| crystal | system | method | remark | result |
|---|---|---|---|---|
| methyl-functionalized amorphous SiO2 (model of SiOCH) with 2.8 Si-CH3/nm² and 1.4 OH/nm² | reaction O-H* + Ru(acac)3 → O-Ru(acac)2* + Hacac (Ru(acac)3 = tris(acetylacetonato)ruthenium) at a full inhibitor layer of (dimethylamino)trimethylsilane (bound by SiMe3(NMe2) + H* → SiC3H9* + C2H7N; 0.7 per nm²), 1.45 nm² cell | optB88-vdW//r²SCAN+rVV10 | not checked against measurements; an unconfirmed saddle; crowded by its periodic images; one patch of a glass that a learned potential made; the slab may have a lower form | reaction barrier from the adsorbed state 1.73 eV |
| Si(111) with all other surface sites terminated by H | reaction CH3* + H* → CH4(g) (recombinative desorption) at two neighbouring top atoms (Si-CH3 and Si-H), 1.15 nm² cell | r²SCAN+rVV10 | this method missed its lab check on barriers; a state with two lone dangling bonds may have a lower, spin-polarized form | activation energy Ea 3.15 eV; E(TS) − E(adsorbed products) 1.11 eV |
| otherwise clean Si(001)-2×1, with its top two layers of Ge | reaction Cl* + H* → HCl(g) (recombinative desorption) at neighbouring atoms of two dimers in one row (Ge-Cl and Ge-H), 2.36 nm² cell | r²SCAN+rVV10 | this method missed its lab check on barriers; a state with two lone dangling bonds may have a lower, spin-polarized form | forward activation energy 1.27 eV; overall reaction barrier, maximum energy rise from any state to a subsequent state, including product desorption 1.72 eV |
| a-Si3N4 surface bearing 4.3 NH2 groups and 4.3 NH groups per nm² | reaction C5HF6O2* + H* → Hhfac at a full inhibitor layer of hexafluoroacetylacetone (enol) (bound by Hhfac + NH2* → C5HO2F6* + NH3; 1.7 per nm²), 1.16 nm² cell | r²SCAN+rVV10 | this method missed its lab check on layers' densities and losses; its edge-sharing tetrahedra may be unusually reactive; one patch of a glass that a learned potential made; the slab has a lower form | barrier height 3.82 eV; ΔE_rxn (adsorbed products) 3.36 eV; energy change of reaction, with the gaseous product released from the surface 4.19 eV; by-product desorption energy 0.83 eV |
| hydroxyl-terminated α-Al2O3(0001), 15.3 bridging OH per nm² | reaction O-H* + SiH4 → O-SiH3* + H2 (first ligand exchange), 1.37 nm² cell | HSE06-D3(BJ)//r²SCAN+rVV10 | r2SCAN+rVV10 missed its lab check on barriers | energy barrier measured from the adsorbed state 1.59 eV; ETS relative to separated reactants 1.22 eV; reverse activation barrier measured from the adsorbed final state 0.59 eV; overall reaction barrier, maximum energy rise from any state to a subsequent state, including product desorption 1.59 eV |